HfZrC(112̄0) (P3m1, #156), t_film = 6.5 Å by HSE06 hybrid DFT → N(E) within ~0.2 eV of EF 0.771 states/eV per atom
TiMnRh₂ (P4/mmm, #123) by DFT (PBEsol) → mean atomic volume 14.0 Å3/atom
Co3Pt4Cu (P4/mmm), (110) surface, 9.5 Å film by r2SCAN+rVV10 → N(E) within ~0.2 eV of EF 0.721 states/eV per atom, spin polarization near the Fermi level -52.72 %, maximum site-projected spin moment 2.266 μB
barium hydride nitride (P3̄m1, #164), point defect As_{N}, substitution level 1/9 by AM05 (remark: doubtful: it includes the strain energy of another functional's geometry) → energy of substitution 0.30 eV
Zr3Au (P4/mmm), (110) surface, 6.8 Å film by MS-B86bl → workfunction 3.64 eV
LaTiNi₂Ge₂(112̄0) (P3̄m1, #164), t_film = 8.2 Å by r2SCAN meta-GGA → E_surf 1.70 J/m2
zinc tungsten oxide (P2/c, #13), point defect Lu_{W}, substitution level 1/4 by DD-r2SCANH → computed largest gap near EF 1.871 eV, total spin magnetic moment of the cell 3 μB, maximum site-projected spin moment 0.823 μB
RaMnTeO₆ (P312, #149), point defect Arᵢ×, 27-atom host supercell by DFT (PBEsol) → total spin magnetic moment of the cell 9 μB, maximum site-projected spin moment 2.465 μB
PtPd₄Ni₄ (I4/mmm, #139), point defect V_{Ni}×, 27-atom host supercell by r2SCAN+rVV10 → N(E) within ~0.4 eV of EF 0.995 states/eV per atom, spin polarization near the Fermi level -65.60 %, total spin magnetic moment of the cell 15.65 μB, maximum site-projected spin moment 1.097 μB
CaFeCoC₂ (I4̄m2, #119) by MACE-MPA-0 (machine-learned potential) → compression modulus 109 GPa
Ta₂MoSi₂(100) (P4/mbm, #127), t_film = 9.8 Å by HSE06 hybrid DFT → workfunction 4.53 eV
MgLaAu₄Zn₂(101̄0) (R3̄m, #166), t_film = 3.9 Å by DFT (PBEsol) → workfunction 4.15 eV
Zr₂TiN₂(100) (C2/m, #12), t_film = 9.2 Å by r2SCAN+D3(BJ) → workfunction 2.87 eV
InGa₂As₂Sb(100) (Imm2, #44), t_film = 4.2 Å by DFT (PBEsol) → E_surf 0.46 J/m2
Ba3O (Cmme), (110) surface, 9.0 Å film by HSE06 hybrid DFT → workfunction 2.12 eV
ordered W₀.₁Mo₀.₉ (P4/mmm, #123), point defect Ta_{W}, substitution level 1/4 by r2SCAN meta-GGA → N(E) within ~0.4 eV of EF 0.572 states/eV per atom
Si5Ge4Sn (Cm), Ga substituting for Sn, 1 in 5 by r2SCAN meta-GGA → computed largest gap near EF 0.393 eV, computed energy gap between occupied and unoccupied states 0.000 eV
PbZrO3 (Imma), neutral O vacancy (site 1 of 2), 30-atom cell by HSE06 hybrid DFT → average outward movement of the atoms coordinating the defect site 0.021 angstrom, displacement d_max of the most displaced host atom 0.699 angstrom
ordered Sc₀.₅In₀.₅N(112̄0) (P3m1, #156), t_film = 8.9 Å by DFT (PBEsol) → conduction band minimum below the vacuum level 3.55 eV
ordered Sn₀.₆Ge₀.₄Se₂ (C2/m, #12), isolated sheet, 1-layer-thick film by HSE12 → ionization energy 6.51 eV
Nb₂TiVS₂O₆ (Amm2, #38) by r2SCAN meta-GGA → computed band-gap energy 0.00 eV
TaMoSSe₃ (P3m1, #156), point defect Taᵢ×, supercell size: 48 atoms, reference: pure elements by r2SCAN-L (remark: doubtful: it includes the strain energy of another functional's geometry) → formation energy E_f 0.58 eV
Cs₄PtO₄ (I4/m, #87), point defect F_{O}, substitution level 1/16 by r2SCAN+D3(BJ) → N(E) within ~0.4 eV of EF 0.684 states/eV per atom
anti-rutile dititanium nitride(101), t_film = 5.1 Å by r2SCAN meta-GGA → avg. NN distance rNN 2.011 angstrom, distance between the top and bottom atomic planes of the slab 3.402 angstrom, minimum atomic pair distance r_min 1.989 angstrom
PdNiAu₂Sn₄ (P2/m, #10) by DFT (PBEsol) → N(E) within ~0.4 eV of EF 0.413 states/eV per atom
Sc3NiCu2 (Cmmm) by r2SCAN meta-GGA → N(E) within ~0.2 eV of EF 0.656 states/eV per atom
Sc₄ZnPt₇ (Imm2, #44), dopant pair: middle by r2SCAN+SOC (remark: doubtful: it includes the strain energy of another functional's geometry) → pair interaction energy (negative = attractive) 0.530 eV
Ti₃AsSe₃(112̄0) (P6₃/m, #176), t_film = 9.8 Å by DFT (PBEsol) → N(E) within ~0.2 eV of EF 0.674 states/eV per atom
Mg5IrPt4 (P4/mmm) by r2SCAN meta-GGA (remark: doubtful) → N(E) within ~0.4 eV of EF 0.332 states/eV per atom
VCoGe (F-43m) by RS-DDH → computed largest gap near EF 1.106 eV, computed energy gap between occupied and unoccupied states 1.106 eV
Cs₂MgCrH₆ (P3̄m1, #164) by CAM-B3LYP → computed energy gap between occupied and unoccupied states 5.495 eV, maximum site-projected spin moment 1.937 μB
NiAs-type magnesium selenide(101̄0), t_film = 10.0 Å by WC (remark: doubtful: it includes the strain energy of another functional's geometry) → E_surf 0.68 J/m2